DFT results

With r2SCAN ΔSCF, we obtain for a Zn atom (with a share of the trapped electrons; neighbours O at 1.94 and 2.00 Å; nearest metal Zn at 2.43 Å; 2.22 Å from the defect) at an O vacancy holding one H (charge -1; as H on metal; the missing O was bonded to 4 Zn; nearest metals Zn at 1.7 Å, Zn at 2.1 Å, Zn at 2.2 Å, Zn at 2.7 Å and Ga at 3.1 Å) in amorphous gallium-zinc oxide (1:5 Ga:Zn) (remark: not checked against measurements; a learned potential made the glass; it may ionize in a larger cell; metals trap two of the electrons, and in HSE06 such forms are almost never as stable as charge +1; without the cell's charged background, about 0.2 eV higher per unit of positive charge) a zinc 2p core-level binding energy minus its mean value in the film without defects of -0.49 eV.
Calculations on the nearest metal to an H on metal at interstitial H (charge -1) in amorphous Ga-Zn oxide (Ga:Zn = 1:2) with LAK ΔSCF on r2SCAN geometries (remark: not checked against measurements; a learned potential made the glass; without the cell's charged background, about 0.2 eV higher per unit of positive charge; some sites include a lasting rearrangement of the glass; most sites probably have a lower form) yield a Zn 2p XPS binding-energy shift from the element's average in the defect-free film (mean over 6 Zn-occupied sites) of -0.05 eV, a lowest Zn 2p chemical shift from the mean zinc binding energy in the defect-free film (6 sites where the atom is zinc) of -0.42 eV and an E_b(Zn 2p, highest of 6 Zn sites) − E_b(Zn 2p, defect-free film mean) of 0.51 eV.
Calculations on the (O_i–Sn_Ga) defect complex in IGZO (InGaZnO4) (P2/m, No. 10) (Ga and Zn ordered in rows, charge -1, atom: Zn with 6 O at 1.88 to 2.30 Å, 1.9 Å from the defect) with r2SCAN ΔSCF (remark: such values missed their lab check, which had only other elements) yield a Zn 2p core-level binding energy shift from the defect-free crystal of -0.84 eV, a Zn 2p BE shift due to initial-state effects, relative to the perfect lattice of -0.82 eV and a core-hole screening component of the zinc 2p XPS chemical shift vs. the defect-free crystal of -0.02 eV.
With HSE06 ΔSCF on r2SCAN geometries, we obtain for a Zn atom (with a share of the trapped electrons; neighbours O at 1.96, 2.05 and 2.18 Å; nearest metal Zn at 2.57 Å; 1.5 Å from the defect) at an O vacancy (charge 0; the missing O was bonded to 1 In and 3 Zn; nearest metals Zn at 1.5 Å, Zn at 1.7 Å, In at 1.9 Å, Zn at 2.5 Å and Zn at 3.6 Å) in non-crystalline In–Ga–Zn oxide with [In]:[Ga]:[Zn] = 1:1:4 (remark: not checked against measurements; a learned potential made the glass) a zinc 2p core-level binding energy minus its mean value in the film without defects of 0.05 eV.
With LAK ΔSCF on r2SCAN geometries, we obtain for the metal atom (of those within 4 Å) whose 1s level changes most at interstitial H (charge +1) in non-crystalline In–Ga–Zn oxide with [In]:[Ga]:[Zn] = 2:1:1 (remark: not checked against measurements; a learned potential made the glass; without the cell's charged background, about 0.2 eV higher per unit of positive charge; some sites aren't minima in HSE06; some sites include a lasting rearrangement of the glass) a Zn 2p XPS binding-energy shift from the element's average in the defect-free film (mean over 6 Zn-occupied sites) of 0.28 eV, a lowest Zn 2p chemical shift from the mean zinc binding energy in the defect-free film (6 sites where the atom is zinc) of 0.09 eV and an E_b(Zn 2p, highest of 6 Zn sites) − E_b(Zn 2p, defect-free film mean) of 0.68 eV.
With HSE06 ΔSCF on r2SCAN geometries, we obtain for a Zn atom (neighbours O at 1.88, 1.88 and 2.01 Å; nearest metal Zn at 2.91 Å; 1.94 Å from the defect) at an O vacancy (charge +2; the missing O was bonded to 1 Ga and 2 Zn; nearest metals Zn at 1.9 Å, Zn at 2.1 Å, Ga at 2.6 Å, Ga at 3.1 Å and Zn at 3.2 Å) in non-crystalline In–Ga–Zn oxide with [In]:[Ga]:[Zn] = 1:1:2 (remark: not checked against measurements; a learned potential made the glass; without the cell's charged background, about 0.2 eV higher per unit of positive charge) a zinc 2p core-level binding energy minus its mean value in the film without defects of 0.64 eV.
Calculations on a Zn atom (neighbours O at 1.92, 1.95, 1.98 and 2.02 Å; nearest metal Zn at 2.88 Å) in amorphous In-Ga-Zn oxide (In:Ga:Zn = 1:3:2) (defect-free, quenched sample 3) with HSE06 ΔSCF on r2SCAN geometries (remark: not checked against measurements; a learned potential made the glass) yield a zinc 2p core-level binding energy minus its mean value in the film without defects of -0.03 eV.
With LAK ΔSCF on r2SCAN geometries, we obtain for the metal atom (of those within 4 Å) whose 1s level changes most at an O vacancy (charge +2) in non-crystalline In–Ga–Zn oxide with [In]:[Ga]:[Zn] = 2:1:3 (remark: not checked against measurements; a learned potential made the glass; without the cell's charged background, about 0.2 eV higher per unit of positive charge; some sites include a lasting rearrangement of the glass) a Zn 2p XPS binding-energy shift from the element's average in the defect-free film (mean over 4 Zn-occupied sites) of 0.74 eV, a lowest Zn 2p chemical shift from the mean zinc binding energy in the defect-free film (4 sites where the atom is zinc) of 0.12 eV and an E_b(Zn 2p, highest of 4 Zn sites) − E_b(Zn 2p, defect-free film mean) of 1.16 eV.